First-principles data

PBEsol gives LaTa2Ge2 [I4/mmm, #139] a bulk elastic modulus of 131 GPa.